Compound & Symmetry & Case & Method & Formation energy [eV] \\
\hline
LaY2LuO6 & P3m1 & neutral Lu interstitial, 30-atom cell, from the pure elements & SevenNet-l3i5 (machine-learned potential) & 3.31 \\